Calculated properties

According to DFT (PBEsol), Pb_Ta in TaNbWP3 [P3m1] (on 1 of 4 sublattice sites) has an electronic density of states near the Fermi level (within about 0.4 eV) of 0.440 states/eV per atom.